Within an NMR calculation (GIPAW in PBEsol, calibrated on measured shifts), BaPdF4 (I4/mcm) (element: F) is found to have an average ¹⁹F isotropic chemical shift δ_iso of -367 ppm.